Simulation summary

Q: What does r2SCAN+U give for NiBe3KF9 (P-6c2)?
A: The nearest neighbours (Be–F) is 1.53 Å, the nearest neighbours (Ni–F) is 2.00 Å and the nearest neighbours (K–F) is 2.71 Å.

Task: estimate the r2SCAN+rVV10 result for HfCe3Li3Se8 (R-3m).
Answer: sizes of spin moments (with spin-orbit coupling, Ce) 0.99 μB and net spin moment (with spin-orbit coupling) 2.97 μB per formula unit

Task: estimate the r2SCAN meta-GGA result for SnScCuS4 (Imma).
Answer: mean Bader basin volume (Cu) 14.5 Å³, mean Bader basin volume (Sc) 10.0 Å³, mean Bader basin volume (Sn) 14.8 Å³ and mean Bader basin volume (S) 25.9 Å³

Q: What does r2SCAN meta-GGA give for PdWB (Cmcm)?
A: The volume is 12 Å³/atom.